| Crystal | Symmetry | Case | Theory | Net moment [μB/atom] |
|---|---|---|---|---|
| Mn6Hg2CN | No. 123 | - | SCAN | 2.11 |
| PdFePtNi | No. 47 | - | GGA-PBEsol | 1.17 |
| FeBr2 (iron(II) bromide) | - | sheet, two monolayers stacked with a 180° twist, bromine above deeper-lying bromine | LDA | 1.33 |
| Co2Pt3PdNi2 | No. 25 | - | r²SCAN | 0.94 |